Computed values

TiN(111) with a complete O monolayer at the would-be N positions and 1/3 ML of H bound to O, surface Ti atom (bonded to 3 O, and to 2 O of the adsorbate; 0.8 Å above the adsorbate-free surface's top heavy atom) beside reacted O3 (split into O (on Ti) and O2 (on Ti)), coverage 1.08 × 10¹⁴ cm⁻² by r2SCAN on r2SCAN+rVV10 geometries (remark: an idealized termination; other products may be lower) -> ground-state QTAIM charge of Ti 2.17 e, Q_Bader of Ti (final state, incl. core-hole charge) 1.87 e
bare C54-TiSi2(001), surface Ti atom (bonded to H and 8 Si, and to C and Ga of the adsorbate; 0.1 Å above the adsorbate-free surface's top heavy atom) beside intact adsorbed GaMe3, coverage 0.64 per nm² by r2SCAN on r2SCAN+rVV10 geometries (remark: the thin slab distorts; the surface is metastable, as it has a lower form; at best metastable, as a reacted form is lower) -> ground-state QTAIM charge of Ti 1.29 e, Q_Bader of Ti (final state, incl. core-hole charge) 0.89 e